Calculated properties

With r2SCAN, from the Fermi surface, we obtain for Pt5P2 (space group C2/c) an average plasma frequency ωp of 3.46 eV. With r²SCAN, we obtain for LaCo5P3 (space group Cmcm) a ΔHf of -0.72 eV atom⁻¹.